First-principles data

Crystal  System  Theory  Bader charge of I (ground state) [e]  Bader charge of I (with the core hole, counting its charge) [e]  Adsorbate's gain of Bader electrons with the core hole (which overstates the charge transfer)
bare Cu(111)  I atom (bonded to Zr, and to Cu of the surface; one of 2 alike) of intact adsorbed ZrI4, coverage 1.14 per nm²  r2SCAN on r2SCAN+rVV10 geometries  -0.47  -0.01  0.74